| Crystal | Symmetry | System | Functional | Remark | True tensile stress σ at ε = 20% [GPa] | True tensile stress σ at ε = 22.5% [GPa] |
|---|---|---|---|---|---|---|
| Ru | Fm-3m | under a constant hydrostatic tension of 2 GPa, in tension along [111], other stresses relaxed, stress and strain counted from the hydrostatic state | r2SCAN meta-GGA | past the first instability in r2SCAN | 50.3 | 49.2 |